Simulation summary

| crystal | space group | method | net magnetization [μB/atom] |
|---|---|---|---|
| colquiriite-type LiCaVF6 | P-31c, #163 | DFT-PBE | 0.22 |
| Mn5SbO12 | C2/m | LDA+U | 0.89 |
| Fe5CuSe6 | R-3, #148 | PW91 | 0.84 |
| CuSeO4 | Cmcm, #63 | DFT-PBEsol | 0.17 |